First-principles data

Q: What does LDA give for a neutral vacancy on the Al sublattice (V(Al)) (site 1 of 3) in ordered Ga0.25Al0.75N in No. 156 (32-atom cell) (remark: doubtful: the moment doesn't fit the electron count, so bands are partly filled on this k-mesh)?
A: The total spin moment per cell is 1.625 Bohr magnetons and the largest atomic spin magnetic moment is 0.365 Bohr magnetons.

Q: What does PBE give for the (10-10) surface of C2TaZr in No. 166 (5.6 Å film)?
A: The work function is 4.11 eV.

Q: What does PBE give for the (010) surface of LaCu2InO4 in C2/m (7.3 Å film)?
A: The ⟨d_NN⟩ is 1.921 Å, the film thickness measured between the outermost atomic centers is 5.458 Å and the shortest nearest-neighbor distance is 1.812 Å.

Task: estimate the MACE-MPA-0 (machine-learned potential) result for a neutral vacancy on the C sublattice (V(C)) (site 5 of 6) in C6PbSi5 in No. 156 (36-atom cell, from the pure elements).
Answer: E_f 3.19 eV

Q: What does PBE give for Hf3CN2 in P-3m1?
A: The length of lattice vector a is 3.241 Å and the c lattice constant is 7.903 Å.

Q: What does HSE06 give for Ge incorporated on the As sublattice (Ge(As)) in chalcopyrite As2BeSi (1 in 16) (remark: doubtful: the moment doesn't fit the electron count, so bands are partly filled on this k-mesh)?
A: The calculated widest band gap in the vicinity of the Fermi level is 0.965 eV, the calculated E_LUMO − E_HOMO is 0.000 eV, the total spin moment per cell is 0.738 Bohr magnetons and the largest atomic spin magnetic moment is 0.172 Bohr magnetons.

Task: estimate the r²SCAN result for Ru incorporated on the Ta sublattice (Ru(Ta)) in orthorhombic LaO4Ta (1 in 4).
Answer: total spin moment per cell 3 Bohr magnetons and largest atomic spin magnetic moment 1.509 Bohr magnetons

Task: estimate the LDA result for the (110) surface of thortveitite-type In2O7Si2 (10.3 Å film).
Answer: ionization potential (IP) 7.61 eV

Q: What does r²SCAN give for the (001) surface of Al4MoTi in No. 12 (6.0 Å film)?
A: The DOS within ~0.2 eV of E_F is 0.581 states/eV per atom.

Q: What does PBEsol give for a (110)-cut slab of GaN (about 10 Å thick, with In for the outermost Ga)?
A: The ionization potential (IP) is 4.76 eV.

Q: What does WC give for ordered Hf0.25Zr0.25Ti0.5Si in No. 2?
A: The DOS within ~0.4 eV of E_F is 0.373 states/eV per atom.

Q: What does PBEsol give for ordered Si0.5Ge2.5N4 in No. 6?
A: The density is 4.955 g/cc, the ⟨d_NN⟩ is 1.807 Å, the length of lattice vector a is 7.973 Å, the b is 3.054 Å, the c lattice constant is 7.988 Å and the lattice parameter β (conventional cell) is 119.9 deg.

Task: estimate the PBE result for CoGe2 in No. 164.
Answer: volume 14.8 Å3/atom

Task: estimate the PBEsol result for ordered In0.75Ga0.25Te in No. 97.
Answer: volume 29.4 Å3/atom

Task: estimate the PBEsol result for the (001) surface of YB12 in Fm-3m (7.5 Å film).
Answer: surface energy per unit area 3.98 J m-2

Q: What does r²SCAN give for the (111) surface of bcc In (15.1 Å film) (remark: doubtful)?
A: The DOS within ~0.2 eV of E_F is 0.319 states/eV per atom.